(101)-oriented alpha-cristobalite SiO2 with 4.9 Q3 Si-OH surface sites per nm², band of the Si-O stretch of OH bonded to Si (mixed with the bend of OH bonded to Si; motion of the slab's own bonds; 3 modes per cell) at the reacting site before the step Hf-O-H* + HfCl4 → Hf-O-HfCl3* + HCl (earlier: HfCl4 binds at O-H and loses Cl as HCl, then H2O replaces the grafted group's Cl with OH, releasing HCl (three times)), cell area 1.6 nm² by PBEsol (remark: not checked against measurements) -> infrared intensity per cell for polarization perpendicular to the surface 140 km/mol
Si(100)-(2×1) with coadsorbed OH and H (one pair per dimer, all OH along one edge of the dimer row), band of the antisymmetric deformation of CH3 bonded to Si (6 modes per cell) at the reacting site after the step O-H* + SiMe3(NMe2) → O-SiMe3* + HNMe2, cell area 1.2 nm² by r2SCAN+rVV10 (remark: not checked against measurements; this method's intensities are noisy on Si and Ge, and weak ones by twofold or more; the product may have lower forms) -> infrared intensity per cell for polarization perpendicular to the surface 6.2 km/mol
clean AlN(10-10), band of the N-N stretch of NH bonded to Al and N (mixed with the skeletal bend at Al bonded to four N; one mode per cell) at the reacting site after the step N2H4(g) → N2H3* + H* (at two bonded surface atoms (bare Al and bare N)), cell area 1.2 nm² by PBEsol (remark: not checked against measurements; the product may have lower forms; rough, from few k-points) -> infrared intensity per cell, sum of the two in-plane polarizations 6.5 km/mol
otherwise hydrogen-saturated 2×1 germanium (001) surface, band of the bend of GeH bonded to two Ge (the lower in wavenumber of 2 such; one mode per cell) at the reacting site after the step GeH3* → GeH* + H2(g) (at the two atoms of one dimer (Ge-GeH3 and Ge-H)), cell area 2.6 nm² by rev-vdW-DF2 (remark: not checked against measurements; the product may have lower forms) -> infrared intensity per cell for polarization perpendicular to the surface 0.1 km/mol
β-Si3N4(0001) with 6.0 NH2 and 6.0 NH per nm², band of the bend of NH bonded to two Si (the higher in wavenumber of 2 such; one mode per cell) at the reacting site before the step N-H* + Hf(NEtMe)4 → N-Hf(NEtMe)3* + HNEtMe, 1.5 nm² cell by rev-vdW-DF2 (remark: not checked against measurements) -> infrared intensity per cell for polarization perpendicular to the surface 13 km/mol
GaN(10-10) with 1 ML NH2 atop surface Ga and 1 ML H atop surface N (one per site), band of the rock of NH2 bonded to Ga (mixed with the wag of NH2 bonded to Ga; 6 modes per cell), cell area 1.0 nm² by r2SCAN+rVV10 (remark: not checked against measurements) -> infrared intensity per cell for polarization perpendicular to the surface 1.9 km/mol
hydroxylated hexagonal La2O3(0001), with 10.0 OH per nm², band of the O-H stretch of hydrogen-bonded OH bonded to three La (one mode per cell), 1.2 nm² cell by rev-vdW-DF2 (remark: not checked against measurements; one of several forms of this termination) -> infrared intensity per cell for polarization perpendicular to the surface 14 km/mol
hydroxylated m-HfO2(-111) with 2.3 terminal and 2.3 bridging OH groups per nm², band of the bend of OH bonded to two Hf (the higher in wavenumber of 2 such; one mode per cell) at the reacting site after the step O-H* + SiMe3Cl → O-SiMe3* + HCl, cell area 1.3 nm² by rev-vdW-DF2 (remark: not checked against measurements; the product may have lower forms) -> infrared intensity per cell for polarization perpendicular to the surface 45 km/mol
(0001)-oriented α-Al2O3 with a hydroxylated surface (15.3 bridging OH sites/nm²), band of the bend of OH bonded to two Al and Hf (the higher in wavenumber of 2 such; 2 modes per cell) at the reacting site after the step O-HfCl3* + H2O → O-HfCl2(OH)* + HCl (earlier: HfCl4 binds at O-H and loses Cl as HCl), cell area 1.4 nm² by rev-vdW-DF2 (remark: not checked against measurements; the product may have lower forms) -> infrared intensity per cell for polarization perpendicular to the surface 71 km/mol
clean Si0.25Ge0.75(001)-2×1, band of the umbrella of SiH3 bonded to Si (one mode per cell) at the reacting site after the step SiH4(g) → SiH3* + H* (at the two atoms of one dimer (bare Si and bare Si)), cell area 2.5 nm² by rev-vdW-DF2 (remark: not checked against measurements; the product may have lower forms) -> infrared intensity per cell for polarization perpendicular to the surface 110 km/mol
clean AlAs(110), band of the C-C stretch of CH3 bonded to C (mixed with the rock of CH3 bonded to C; one mode per cell) at the reacting site after the step AsH2C(CH3)3(g) → AsHC(CH3)3* + H* (at two bonded surface atoms (bare Al and bare As)), cell area 1.4 nm² by PBEsol (remark: not checked against measurements; the product may have lower forms; rough, from few k-points) -> infrared intensity per cell, sum of the two in-plane polarizations 0.0 km/mol